Computed values

ZrGe (zirconium monogermanide) in Pnma, (210) face by the study of adsorption in BEEF-vdW (on RPBE's structures) → BEEF-vdW ensemble spread of the H* binding energy 0.06 eV